Calculations on a B interstitial in 4H-SiC (most stable configuration of each charge state) with r²SCAN (remark: not checked against measurements) yield a relaxation volume (charge +3, Fermi level at the valence band top) of 2.0 Å³, a relaxation volume (charge +3, Fermi level at the conduction band bottom) of 3.1 Å³, a slope of the formation energy with tensile biaxial strain in the (001) plane (charge +3, Fermi level at the valence band top) of -161 meV/% and a slope of the formation energy with tensile strain under uniaxial stress along [100] (charge +3, Fermi level at the valence band top) of -64 meV/%.

Calculations on the B-vacancy pair (B_Ge–v_Si) in zinc blende Si₀.₅Ge₀.₅ (ordered alloy, ground-state structure in each charge state) with r²SCAN (remark: not checked against measurements) yield a relaxation volume (charge +1, Fermi level at the valence band top) of -19.2 Å³, a relaxation volume (charge +1, Fermi level at the conduction band bottom) of -22.0 Å³, a slope of the formation energy with tensile biaxial strain in the (001) plane (charge +1, Fermi level at the valence band top) of 131 meV/%, a slope of the formation energy with tensile strain under uniaxial stress along [110] (charge +1, Fermi level at the valence band top, minimum over orientations) of 15 meV/% and a slope of the formation energy with tensile strain under uniaxial stress along [110] (charge +1, Fermi level at the valence band top, maximum over orientations) of 112 meV/%.